Computed values

Task: estimate the GGA-PBEsol result for the (11-20) surface of MgCd2ZnO4 (space group P3m1) (8.5 Å film).
Answer: ionisation energy 5.59 eV

Task: estimate the HSE06@PBE result for a two-dimensional structure of MoSeTe (space group R3m, No. 160) (3-layer-thick film) (remark: doubtful: the step to a band edge, which was taken from another method's bands, may not hold here).
Answer: ionisation energy 5.57 eV